Calculated properties

monoclinic Mg1 Mn1 Se2 in Cm by PBEsol (remark: not the ground state) → me* 4.07 m_0
triclinic Cs1 O4 Se1 in P-1 by r2SCAN → me* 1.69 m_0
rhombohedral Ag6 Au2 Se1 Te3 in R3 by HSE06 → me* 0.24 m_0
orthorhombic Ba1 Ca2 S4 Sr1 in Cmmm by PBEsol (remark: doubtful) → me* 0.41 m_0
trigonal Ba1 Bi2 O6 in P-31m by r2SCAN → me* 0.46 m_0
trigonal ordered Ga0.875Al0.125S in P3m1 by HSE06+D3(BJ) → me* 0.65 m_0
tetragonal Ag1 O4 Pb1 Sc1 in I-4 by WC (remark: doubtful: it relaxed to a cell whose proportions differ from the given one's by over 8%) → me* 0.66 m_0
tetragonal Cl8 In1 K2 Tl1 in I-4 by PBEsol → me* 0.89 m_0